(1 0 0)-oriented orthorhombic NbCoAl surface [Pnma], t_film = 6.0 Å
functional: MACE-MPA-0 (machine-learned potential)
surface formation energy: 2.21 J m⁻²

LaRuSn [C2/m], (001) surface, 19.9 Å film
functional: BEEF-vdW
electronic density of states near the Fermi level (within about 0.2 eV): 0.504 states/eV per atom

monoclinic HfSn2S2Se4 [C2/m], ultrathin sheet, 2 ML
functional: rVV10
energy of cleavage: 0.37 J m⁻²

6H-Ba3CaRu2O9, Te replacing Ru (Te_Ru), substitution level 1/4
functional: DFT (PBEsol)
remark: not the ground state
net μ_spin per cell: 6 μ_B
maximum local spin moment: 1.368 μ_B

tetragonal Al6PAs5 [P-4m2], neutral As vacancy defect (Vac_As) (site 1 of 3), 48 atoms per supercell
functional: r2SCAN meta-GGA
remark: doubtful
net μ_spin per cell: 1 μ_B

rhombohedral YScO3 (yttrium scandate) [R3], neutral Sc vacancy defect (Vac_Sc) (site 2 of 2), 30 atoms per supercell
functional: DFT (PBEsol)
calculated largest spacing between adjacent energy levels near the Fermi level: 3.908 eV
calculated ε(lowest unoccupied) − ε(highest occupied): 0.025 eV
measured: YScO3 (phase not stated): band gap = 5.8 eV (film, co-sputtered on Ge)

tetragonal MnNi2Cu [I4/mmm]
functional: DFT (PBEsol)
electronic density of states near the Fermi level (within about 0.2 eV): 0.905 states/eV per atom
mean Fermi speed: 2.286 10⁵ m/s
spin polarization near the Fermi level: 36.94 %
shear modulus (VRH average): 84.64 GPa
modulus of elasticity (Hill average): 220.6 GPa
single-crystal elastic constant C11: 249.7 GPa

Hg2SSe [I-42d], (110) surface, 12.7 Å film
functional: HISS
calculated electronic band gap: 1.35 eV

Ag3Sc2AlO6 [C2/m]
functional: DFT-LDA
remark: doubtful
hole conductivity effective mass (directional harmonic mean): 2.165 m_e

(0 0 1)-oriented tetragonal TiTaSb surface [I4/mmm], t_film = 21.4 Å
functional: HSE06 hybrid DFT
calculated electronic band gap: 0.00 eV

hexagonal Hf4SnC2Se [P-6m2], Cl replacing Se (Cl_Se), substitution level 1/4
functional: MS0
remark: doubtful: it includes the strain energy of another functional's geometry
energy of substitution: 0.75 eV

(0 1 0)-oriented monoclinic ScAgF4 surface [P2_1/c], t_film = 7.8 Å
functional: DFT (PBEsol)
electron affinity χ: 4.11 eV

(0 0 1)-oriented orthorhombic Na3Ca2TaO6 surface [Fddd], t_film = 14.6 Å
functional: DFT (PBEsol)
E_vac − E_VBM: 3.79 eV

TeSe2 [C2], sheet, 5 layers
functional: rVV10
E_vac − E_VBM: 5.15 eV

(1 0 0)-oriented tetragonal TaNb7 surface [I4/mmm], t_film = 9.2 Å
functional: r²SCAN+SOC
calculated electronic band gap: 0.00 eV

CrP2 [C2/m], (100) surface, 14.1 Å film
functional: r²SCAN+rVV10
electronic density of states near the Fermi level (within about 0.2 eV): 0.343 states/eV per atom